Computed values

Q: What does LAK on r²SCAN geometries give for an O atom (bonded to 2 In and 2 Zn; 3.16 Å from the defect) at an O vacancy (charge 0; the missing O was bonded to 2 Ga and 1 Zn; nearest metals Ga at 1.4 Å, Ga at 1.6 Å, Zn at 2.2 Å, Ga at 3.3 Å and In at 3.3 Å) in a-InGaZnO4 (low density, 5.24 g/cc) (remark: such values missed their lab check; a learned potential made the glass)?
A: The ¹⁷O quadrupole coupling C_Q (eQV_zz/h) is -1.45 MHz.